Calculated properties

Crystal, Symmetry, Case, Method, ΔEf [eV]
Th2AlH4, "I4/mcm, tetragonal", "neutral aluminum vacancy (V_Al), supercell size: 42 atoms, reference: pure elements", r2SCAN, 1.65